Computed values

[PBE+U] CoCrO5As (space group No. 15): enthalpy of formation = -1.73 eV/atom
[r2SCAN+rVV10] protactinium tin antimonide PaSnSb (space group No. 129): enthalpy of formation = -0.54 eV/atom